DFT results

According to DFT (r2SCAN), B at the Σ5 (310)[001] symmetric tilt grain boundary in fcc Ir (one solute atom per 0.94 nm²) (remark: not checked against measurements) has a surface segregation energy from an interstitial site in bulk Ir, solute at its most stable site on either fracture surface (negative if bound) of -2.36 eV.